Compound, Case, Functional, Remark, Result
[Fe(H2O)6]^3+ + CN^- <=> [Fe(CN)(H2O)5]^2+ + H2O (aqueous), "ligand, in any protonation state: cyanide", r2SCAN-D4/SMD//B3LYP-D4 with no outer waters, the same calculation in ωB97M-V/SMD missed its lab check; the method's mean absolute error on like measurements is 8.8 log units, log10 of the binding constant at 25 °C 13.6
reaction [In(H2O)6]³⁺ + C3H2O4²⁻ ⇌ [In(C3H2O4)(H2O)4]⁺ + 2 H2O in aqueous solution, "ligand, in any protonation state: malonate", ωB97M-V/SMD//B3LYP-D4 with 12 explicit outer waters plus a DLPNO-CCSD(T) correction found without them, the same calculation in ωB97M-V/SMD missed its lab check; the method's mean absolute error on like measurements is 2.3 log units, log10 of the binding constant at 25 °C 11.3
the aqueous equilibrium [La(H2O)9]³⁺ + C2O4²⁻ ⇌ [La(C2O4)(H2O)7]⁺ + 2 H2O, "ligand, in any protonation state: oxalate", ωB97M-V/SMD//B3LYP-D4 with no outer waters, this method missed its lab check; the method's mean absolute error on like measurements is 8.1 log units, log10 of the binding constant at 25 °C 12.5; standard Gibbs energy of reaction at 25 °C -71.4 kJ/mol
the aqueous equilibrium [Hg(NH3)4]²⁺ + NH3 ⇌ [Hg(NH3)5]²⁺, -, PBE0-D3(BJ)/SMD//B3LYP-D4 with 12 explicit outer waters, the same calculation in ωB97M-V/SMD missed its lab check; the method's mean absolute error on like measurements is 2.2 log units, log10 of the binding constant at 25 °C -0.6
the aqueous equilibrium [SiF4(H2O)2] + F⁻ ⇌ [SiF5(H2O)]⁻ + H2O, -, r2SCAN-D4/SMD//B3LYP-D4 with no outer waters, the same calculation in ωB97M-V/SMD missed its lab check; the method's mean absolute error on like measurements is 8.8 log units, log10 of the binding constant at 25 °C 22.5
[Fe(H2O)6]^3+ + C2H3O2^- <=> [Fe(C2H3O2)(H2O)5]^2+ + H2O (aqueous), "ligand, in any protonation state: acetate", r2SCAN-D4/SMD//B3LYP-D4 with 12 explicit outer waters, the same calculation in ωB97M-V/SMD missed its lab check; the method's mean absolute error on like measurements is 1.9 log units, log10 of the binding constant at 25 °C 3.7
aqueous complex formation ([Sn(NH3)(H2O)5]^2+ + NH3 = [Sn(NH3)2(H2O)2]^2+ + 3 H2O), -, r2SCAN-D4/SMD//B3LYP-D4 with no outer waters, the same calculation in ωB97M-V/SMD missed its lab check; the method's mean absolute error on like measurements is 8.8 log units, log10 of the binding constant at 25 °C 7.0
reaction [Fe(NO3)2(H2O)4]⁺ + NO3⁻ ⇌ [Fe(NO3)3(H2O)2] + 2 H2O in aqueous solution, "ligand, in any protonation state: nitrate", r2SCAN-D4/SMD//B3LYP-D4 with 12 explicit outer waters, the same calculation in ωB97M-V/SMD missed its lab check; the method's mean absolute error on like measurements is 1.9 log units, log10 of the binding constant at 25 °C 4.2
substitution of H2O in [CrCl(H2O)5]²⁺ by Cl⁻ to give [CrCl2(H2O)4]⁺ in water, -, PBE0-D3(BJ)/SMD//B3LYP-D4 with no outer waters, the same calculation in ωB97M-V/SMD missed its lab check; the method's mean absolute error on like measurements is 8.8 log units, log10 of the binding constant at 25 °C 11.0
the aqueous equilibrium [Cu(C3H2O4)(H2O)3] + C3H2O4²⁻ ⇌ [Cu(C3H2O4)2(H2O)]²⁻ + 2 H2O, "ligand, in any protonation state: malonate", ωB97M-V/SMD//B3LYP-D4 with 12 explicit outer waters, this method missed its lab check; the method's mean absolute error on like measurements is 1.8 log units, log10 of the binding constant at 25 °C 0.8; standard Gibbs energy of reaction at 25 °C -4.7 kJ/mol
aqueous complex formation ([Cu(H2O)6]^2+ + C3H4N2 = [Cu(C3H4N2)(H2O)4]^2+ + 2 H2O), "ligand, in any protonation state: imidazole", ωB97M-V/SMD//B3LYP-D4 with 12 explicit outer waters, this method missed its lab check; the method's mean absolute error on like measurements is 1.8 log units, log10 of the binding constant at 25 °C 5.6; standard Gibbs energy of reaction at 25 °C -31.7 kJ/mol
aqueous complexation reaction [Ni(H2O)6]2+ + NH2OH = [Ni(NH2OH)(H2O)5]2+ + H2O, "ligand, in any protonation state: hydroxylamine", PBE0-D3(BJ)/SMD//B3LYP-D4 with no outer waters, the same calculation in ωB97M-V/SMD missed its lab check; the method's mean absolute error on like measurements is 8.8 log units, log10 of the binding constant at 25 °C 3.8
the aqueous equilibrium [TiCl5(H2O)]⁻ + Cl⁻ ⇌ [TiCl6]²⁻ + H2O, -, PBE0-D3(BJ)/SMD//B3LYP-D4 with 12 explicit outer waters, the same calculation in ωB97M-V/SMD missed its lab check; the method's mean absolute error on like measurements is 2.2 log units, log10 of the binding constant at 25 °C -5.1
reaction [Au(H2O)4]³⁺ + C3H2O4²⁻ ⇌ [Au(C3H3O4)(OH)(H2O)2]⁺ + H2O in aqueous solution, "ligand, in any protonation state: malonate", ωB97M-V/SMD//B3LYP-D4 with no outer waters, this method missed its lab check; the method's mean absolute error on like measurements is 8.1 log units, log10 of the binding constant at 25 °C 43.2; standard Gibbs energy of reaction at 25 °C -246.6 kJ/mol
the aqueous equilibrium [Co(C2O4)(H2O)4] + C2O4²⁻ ⇌ [Co(C2O4)2(H2O)2]²⁻ + 2 H2O, "ligand, in any protonation state: oxalate", r2SCAN-D4/SMD//B3LYP-D4 with no outer waters, the same calculation in ωB97M-V/SMD missed its lab check; the method's mean absolute error on like measurements is 8.8 log units, log10 of the binding constant at 25 °C 10.0
complexation equilibrium [Ca(H2O)8]²⁺ + SO4²⁻ ⇌ [Ca(SO4)(H2O)5] + 3 H2O in water, "ligand, in any protonation state: sulfate", PBE0-D3(BJ)/SMD//B3LYP-D4 with 12 explicit outer waters, the same calculation in ωB97M-V/SMD missed its lab check; the method's mean absolute error on like measurements is 2.2 log units, log10 of the binding constant at 25 °C 5.9
[Al(H2O)6]^3+ + NO3^- <=> [Al(NO3)(H2O)5]^2+ + H2O (aqueous), "ligand, in any protonation state: nitrate", ωB97M-V/SMD//B3LYP-D4 with 12 explicit outer waters plus a DLPNO-CCSD(T) correction found without them, the same calculation in ωB97M-V/SMD missed its lab check; the method's mean absolute error on like measurements is 2.3 log units, log10 of the binding constant at 25 °C 0.1
aqueous-phase ligand exchange between [CdF2(H2O)4] and F⁻ yielding [CdF3(H2O)3]⁻ + H2O, -, ωB97M-V/SMD//B3LYP-D4 with 12 explicit outer waters, this method missed its lab check; the method's mean absolute error on like measurements is 1.8 log units, log10 of the binding constant at 25 °C 2.1; standard Gibbs energy of reaction at 25 °C -12.2 kJ/mol
[In(H2O)6]^3+ + C2H3N <=> [In(C2H3N)(H2O)5]^3+ + H2O (aqueous), "ligand, in any protonation state: acetonitrile", r2SCAN-D4/SMD//B3LYP-D4 with no outer waters, the same calculation in ωB97M-V/SMD missed its lab check; the method's mean absolute error on like measurements is 8.8 log units, log10 of the binding constant at 25 °C -1.3
reaction [Fe(CN)2(H2O)4] + CN⁻ ⇌ [Fe(CN)3(H2O)3]⁻ + H2O in aqueous solution, "ligand, in any protonation state: cyanide", ωB97M-V/SMD//B3LYP-D4 with no outer waters, this method missed its lab check; the method's mean absolute error on like measurements is 8.1 log units; a species may have a lower form, log10 of the binding constant at 25 °C 5.7; standard Gibbs energy of reaction at 25 °C -32.3 kJ/mol
the aqueous equilibrium [NiF3(H2O)3]⁻ + F⁻ ⇌ [NiF4(H2O)2]²⁻ + H2O, -, PBE0-D3(BJ)/SMD//B3LYP-D4 with 12 explicit outer waters, the same calculation in ωB97M-V/SMD missed its lab check; the method's mean absolute error on like measurements is 2.2 log units; a species may have a lower form, log10 of the binding constant at 25 °C -3.1
complexation equilibrium [Hg(H2O)6]²⁺ + C2O4²⁻ ⇌ [Hg(C2O4)(H2O)3] + 3 H2O in water, "ligand, in any protonation state: oxalate", DLPNO-CCSD(T)/CBS//B3LYP-D4 plus ωB97M-V/SMD solvation with no outer waters, the same calculation in ωB97M-V/SMD missed its lab check; the method's mean absolute error on like measurements is 9.5 log units, log10 of the binding constant at 25 °C 18.8
reaction [Ru(H2O)6]³⁺ + C7H4O3²⁻ ⇌ [Ru(C7H4O3)(H2O)4]⁺ + 2 H2O in aqueous solution, "ligand, in any protonation state: salicylate", r2SCAN-D4/SMD//B3LYP-D4 with 12 explicit outer waters, the same calculation in ωB97M-V/SMD missed its lab check; the method's mean absolute error on like measurements is 1.9 log units, log10 of the binding constant at 25 °C 18.6
reaction [Ga(H2O)6]³⁺ + C2O4²⁻ ⇌ [Ga(C2O4)(H2O)4]⁺ + 2 H2O in aqueous solution, "ligand, in any protonation state: oxalate", r2SCAN-D4/SMD//B3LYP-D4 with no outer waters, the same calculation in ωB97M-V/SMD missed its lab check; the method's mean absolute error on like measurements is 8.8 log units, log10 of the binding constant at 25 °C 24.3
aqueous equilibrium [Cu(H2O)4]⁺ + C6H6NO6³⁻ ⇌ [Cu(C6H6NO6)(H2O)]²⁻ + 3 H2O, "ligand, in any protonation state: nitrilotriacetate", ωB97M-V/SMD//B3LYP-D4 with 12 explicit outer waters, this method missed its lab check; the method's mean absolute error on like measurements is 1.8 log units, log10 of the binding constant at 25 °C 10.6; standard Gibbs energy of reaction at 25 °C -60.6 kJ/mol
the aqueous equilibrium [Co(H2O)6]²⁺ + C3H5NO2S²⁻ ⇌ [Co(C3H5NO2S)(H2O)3] + 3 H2O, "ligand, in any protonation state: L-cysteinate", PBE0-D3(BJ)/SMD//B3LYP-D4 with no outer waters, the same calculation in ωB97M-V/SMD missed its lab check; the method's mean absolute error on like measurements is 8.8 log units, log10 of the binding constant at 25 °C 28.2
stepwise complex formation [ZnCl3(H2O)]⁻ + Cl⁻ ⇌ [ZnCl4]²⁻ + H2O in water, -, ωB97M-V/SMD//B3LYP-D4 with no outer waters, this method missed its lab check; the method's mean absolute error on like measurements is 8.1 log units, log10 of the binding constant at 25 °C 5.1; standard Gibbs energy of reaction at 25 °C -29.3 kJ/mol
reaction [Rh(H2O)6]³⁺ + Cl⁻ ⇌ [RhCl(H2O)5]²⁺ + H2O in aqueous solution, -, ωB97M-V/SMD//B3LYP-D4 with 12 explicit outer waters, this method missed its lab check; the method's mean absolute error on like measurements is 1.8 log units, log10 of the binding constant at 25 °C 2.6; standard Gibbs energy of reaction at 25 °C -15.1 kJ/mol
aqueous equilibrium [Co(H2O)6]³⁺ + C2H4O7P2⁴⁻ ⇌ [Co(C2H4O7P2)(H2O)3]⁻ + 3 H2O, "ligand, in any protonation state: 1-hydroxyethane-1,1-diphosphonate", ωB97M-V/SMD//B3LYP-D4 with 12 explicit outer waters, "this method missed its lab check; the method's mean absolute error on like measurements is 1.8 log units; a ligand is largely a radical, so the oxidation state is only formal", log10 of the binding constant at 25 °C 24.6; standard Gibbs energy of reaction at 25 °C -140.4 kJ/mol
the aqueous equilibrium [Ni(H2O)6]²⁺ + CN⁻ ⇌ [Ni(CN)(H2O)5]⁺ + H2O, "ligand, in any protonation state: cyanide", r2SCAN-D4/SMD//B3LYP-D4 with no outer waters, the same calculation in ωB97M-V/SMD missed its lab check; the method's mean absolute error on like measurements is 8.8 log units, log10 of the binding constant at 25 °C 13.6
complex formation step Ba(H2O)9²⁺ + Cl⁻ ⇄ BaCl(H2O)7⁺ + 2 H2O in aqueous medium, -, r2SCAN-D4/SMD//B3LYP-D4 with no outer waters, the same calculation in ωB97M-V/SMD missed its lab check; the method's mean absolute error on like measurements is 8.8 log units, log10 of the binding constant at 25 °C 4.7
aqueous complexation reaction [Pd(H2O)4]2+ + NH3 = [Pd(NH3)(H2O)3]2+ + H2O, -, ωB97M-V/SMD//B3LYP-D4 with 12 explicit outer waters, this method missed its lab check; the method's mean absolute error on like measurements is 1.8 log units; a structure keeps a stray imaginary mode, log10 of the binding constant at 25 °C 10.3; standard Gibbs energy of reaction at 25 °C -58.7 kJ/mol